First-principles data

* Si dangling bond backed by three C near the nitrided SiO2/4H-SiC interface on the polar faces, 0.7 Å into the 4H-SiC from interface 1, the Si face, (0001), of 4H-SiC against nitrided SiO2, total charge 0, reaction: Si-H + NH3 → Si-NH2 + H2: HISS + transition-state theory with a kT/h prefactor (remark: one path at one site in one model; an end point may not be fully relaxed; the path dips below its start; not checked against measurements) log10 of the forward rate constant (s⁻¹) from the ZPE-corrected barrier at 125 °C 5.9, log10 of the forward rate constant (s⁻¹) from the ZPE-corrected barrier at 400 °C 9.0